Simulation summary

| Formula | Symmetry | Functional | Result |
|---|---|---|---|
| Li2CaCeS4 | P2/m | r2SCAN+SOC | VB spin splitting 0.00 meV; valence-band linear Rashba/Dresselhaus spin-splitting coefficient 0.00 eV Å; spin splitting Δ<sub>CB</sub> 0.00 meV; spin-splitting parameter α of the conduction band 0.00 eV Å |
| CeF₇K₃ | Cm | r2SCAN+SOC | VB spin splitting 0.00 meV; spin splitting Δ<sub>CB</sub> 1 meV |
| BaPb<sub>3</sub>Ti<sub>4</sub>O<sub>12</sub> | #25 | r2SCAN+SOC | VB spin splitting 10 meV; valence-band linear Rashba/Dresselhaus spin-splitting coefficient 0.30 eV Å; spin splitting Δ<sub>CB</sub> 0.00 meV |
| C<sub>4</sub>H<sub>16</sub>N<sub>10</sub>O<sub>6</sub>S | #2 | r2SCAN+SOC | VB spin splitting 0.00 meV; valence-band linear Rashba/Dresselhaus spin-splitting coefficient 0.00 eV Å; spin splitting Δ<sub>CB</sub> 0.00 meV; spin-splitting parameter α of the conduction band 0.00 eV Å |
| Tl<sub>2</sub>Rh<sub>2</sub>SnS<sub>6</sub> | #162 | r2SCAN+SOC | VB spin splitting 0.00 meV; valence-band linear Rashba/Dresselhaus spin-splitting coefficient 0.00 eV Å; spin splitting Δ<sub>CB</sub> 0.00 meV; spin-splitting parameter α of the conduction band 0.00 eV Å |
| CsRb<sub>3</sub>K<sub>2</sub>I<sub>6</sub> | #12 | r2SCAN+SOC | VB spin splitting 0.00 meV; valence-band linear Rashba/Dresselhaus spin-splitting coefficient 0.00 eV Å; spin splitting Δ<sub>CB</sub> 0.00 meV; spin-splitting parameter α of the conduction band 0.00 eV Å |
| LaMoO<sub>4</sub>Br | #7 | r2SCAN+SOC | VB spin splitting 0.00 meV; spin splitting Δ<sub>CB</sub> 20 meV; spin-splitting parameter α of the conduction band 0.12 eV Å |
| LuCl<sub>3</sub> | #148 | r2SCAN+SOC | VB spin splitting 0.00 meV; valence-band linear Rashba/Dresselhaus spin-splitting coefficient 0.00 eV Å; spin splitting Δ<sub>CB</sub> 0.00 meV; spin-splitting parameter α of the conduction band 0.00 eV Å |
| ScAlCO | R-3m | r2SCAN+SOC | VB spin splitting 0.00 meV; valence-band linear Rashba/Dresselhaus spin-splitting coefficient 0.00 eV Å; spin splitting Δ<sub>CB</sub> 0.00 meV; spin-splitting parameter α of the conduction band 0.00 eV Å |
| C<sub>13</sub>H<sub>16</sub>N<sub>2</sub>O<sub>6</sub> | #2 | r2SCAN+SOC | VB spin splitting 0.00 meV; valence-band linear Rashba/Dresselhaus spin-splitting coefficient 0.00 eV Å; spin splitting Δ<sub>CB</sub> 0.00 meV; spin-splitting parameter α of the conduction band 0.00 eV Å |
| SrH<sub>2</sub> | #194 | r2SCAN+SOC | VB spin splitting 0.00 meV; valence-band linear Rashba/Dresselhaus spin-splitting coefficient 0.00 eV Å; spin splitting Δ<sub>CB</sub> 0.00 meV; spin-splitting parameter α of the conduction band 0.00 eV Å |
| Cu<sub>2</sub>In<sub>2</sub>SeS<sub>3</sub> | #5 | r2SCAN+SOC | VB spin splitting 1 meV; valence-band linear Rashba/Dresselhaus spin-splitting coefficient 0.11 eV Å; spin splitting Δ<sub>CB</sub> 2 meV; spin-splitting parameter α of the conduction band 0.33 eV Å |
| C<sub>4</sub>SBr<sub>4</sub> | #7 | r2SCAN+SOC | VB spin splitting 5 meV; valence-band linear Rashba/Dresselhaus spin-splitting coefficient 0.10 eV Å; spin splitting Δ<sub>CB</sub> 7 meV; spin-splitting parameter α of the conduction band 0.08 eV Å |
| BaSr<sub>2</sub>MgSi<sub>2</sub>O<sub>8</sub> | #164 | r2SCAN+SOC | VB spin splitting 0.00 meV; valence-band linear Rashba/Dresselhaus spin-splitting coefficient 0.00 eV Å; spin splitting Δ<sub>CB</sub> 0.00 meV; spin-splitting parameter α of the conduction band 0.00 eV Å |
| PdC6N4H8Cl2 | P-1 | r2SCAN+SOC | VB spin splitting 0.00 meV; valence-band linear Rashba/Dresselhaus spin-splitting coefficient 0.00 eV Å; spin splitting Δ<sub>CB</sub> 0.00 meV; spin-splitting parameter α of the conduction band 0.00 eV Å |
| Ba<sub>2</sub>LaInSe<sub>5</sub> | #36 | r2SCAN+SOC | VB spin splitting 0.00 meV; valence-band linear Rashba/Dresselhaus spin-splitting coefficient 0.08 eV Å; spin splitting Δ<sub>CB</sub> 0.00 meV; spin-splitting parameter α of the conduction band 0.13 eV Å |
| La(SeO<sub>3</sub>)F | #14 | r2SCAN+SOC | VB spin splitting 0.00 meV; valence-band linear Rashba/Dresselhaus spin-splitting coefficient 0.00 eV Å; spin splitting Δ<sub>CB</sub> 0.00 meV; spin-splitting parameter α of the conduction band 0.00 eV Å |
| GaIrS | #31 | r2SCAN+SOC | VB spin splitting 44 meV; spin splitting Δ<sub>CB</sub> 190 meV |
| C<sub>11</sub>H<sub>10</sub>BF<sub>2</sub>IN<sub>2</sub> | #2 | r2SCAN+SOC | VB spin splitting 0.00 meV; valence-band linear Rashba/Dresselhaus spin-splitting coefficient 0.00 eV Å; spin splitting Δ<sub>CB</sub> 0.00 meV; spin-splitting parameter α of the conduction band 0.00 eV Å |
| C<sub>16</sub>H<sub>18</sub>O<sub>3</sub> | #4 | r2SCAN+SOC | VB spin splitting 0.00 meV; spin splitting Δ<sub>CB</sub> 0.00 meV |